Simulation summary

Crystal & System & Functional & Remark & Electric displacement field in the film's middle [μC/cm²] \\
\hline
MFM capacitor at V = 0 (film: Pca21 Hf₀.₅Zr₀.₅O₂ (001), both electrodes: TiN (111) with Ti termination) & 8 cation planes thick, ordered alloy, rock-salt TiN strained to fit the film, abrupt single-domain model, polarization counted from cubic fluorite, with V in place of all the outermost cations and 1/2 O added for each outermost cation at its top interface, polarized away from the top interface & r²SCAN+rVV10 & not checked against measurements; some inner layers became distorted; sensitive to spin & 29.1 \\